Computed values

| formula | symmetry | method | result |
|---|---|---|---|
| K3OsO4(OH)2 | P2_1/m, #11 | r²SCAN | ⟨q_Bader⟩(K) 0.87 e; ⟨q_Bader⟩(Os) 2.73 e; ⟨q_Bader⟩(O) -1.08 e; ⟨q_Bader⟩(H) 0.57 e |
| Y4AgS2 | Cmcm, #63 | r²SCAN | ⟨q_Bader⟩(Y) 1.52 e; ⟨q_Bader⟩(Ag) -2.37 e; ⟨q_Bader⟩(S) -1.77 e |
| PdAu2O4 | P4/ncc, #130 | r²SCAN | ⟨q_Bader⟩(Pd) 1.03 e; ⟨q_Bader⟩(Au) 1.19 e; ⟨q_Bader⟩(O) -0.85 e |
| Nb2PtSe2S4 | C2/m, #12 | r²SCAN+rVV10 | ⟨q_Bader⟩(Pt) 0.17 e; ⟨q_Bader⟩(Nb) 1.82 e; ⟨q_Bader⟩(Se) -0.62 e; ⟨q_Bader⟩(S) -0.64 e |
| Rb3Na2NpO6 | C2/m, #12 | r²SCAN | ⟨q_Bader⟩(Rb) 0.83 e; ⟨q_Bader⟩(Na) 0.88 e; ⟨q_Bader⟩(Np) 2.86 e; ⟨q_Bader⟩(O) -1.18 e |
| SrCa2Zn6 | P6/mmm, #191 | r²SCAN | ⟨q_Bader⟩(Sr) 1.32 e; ⟨q_Bader⟩(Ca) 1.39 e; ⟨q_Bader⟩(Zn) -0.68 e |
| LiTl2VBr6 | P-1, #2 | r²SCAN+U+rVV10 | ⟨q_Bader⟩(Li) 0.90 e; ⟨q_Bader⟩(Tl) 0.75 e; ⟨q_Bader⟩(V) 1.62 e; ⟨q_Bader⟩(Br) -0.67 e |
| Na6Mn3Br14 | P3, #143 | r²SCAN+U+rVV10 | ⟨q_Bader⟩(Na) 0.88 e; ⟨q_Bader⟩(Mn) 1.36 e; ⟨q_Bader⟩(Br) -0.67 e |
| YNi2RhGa4 | R-3m, #166 | r²SCAN | ⟨q_Bader⟩(Y) 1.67 e; ⟨q_Bader⟩(Ni) -0.43 e; ⟨q_Bader⟩(Rh) -0.79 e; ⟨q_Bader⟩(Ga) 0.00 e |
| Cs2LiNiCl6 | P-3m1 | r²SCAN+U+rVV10 | ⟨q_Bader⟩(Cs) 0.87 e; ⟨q_Bader⟩(Li) 0.90 e; ⟨q_Bader⟩(Ni) 1.16 e; ⟨q_Bader⟩(Cl) -0.64 e |
| Sc3PdAg2 | P4/mmm | r²SCAN | ⟨q_Bader⟩(Sc) 1.57 e; ⟨q_Bader⟩(Pd) -1.74 e; ⟨q_Bader⟩(Ag) -1.48 e |
| Cr2MnFe | F-43m, #216 | r²SCAN | ⟨q_Bader⟩(Cr) 0.22 e; ⟨q_Bader⟩(Mn) 0.14 e; ⟨q_Bader⟩(Fe) -0.57 e |
| Ac2MnIrO8 | P-1, #2 | r²SCAN+U | ⟨q_Bader⟩(Mn) 1.96 e; ⟨q_Bader⟩(Ac) 2.34 e; ⟨q_Bader⟩(Ir) 2.22 e; ⟨q_Bader⟩(O) -1.11 e |
| Sr2SeS | P4/nmm | r²SCAN+rVV10 | ⟨q_Bader⟩(Sr) 1.51 e; ⟨q_Bader⟩(Se) -1.49 e; ⟨q_Bader⟩(S) -1.53 e |
| RuIr2 | P-3m1, #164 | r²SCAN | ⟨q_Bader⟩(Ru) 0.24 e; ⟨q_Bader⟩(Ir) -0.12 e |
| Fe2ZnAl3 | P4/mmm | r²SCAN | ⟨q_Bader⟩(Fe) -1.99 e; ⟨q_Bader⟩(Zn) -0.79 e; ⟨q_Bader⟩(Al) 1.59 e |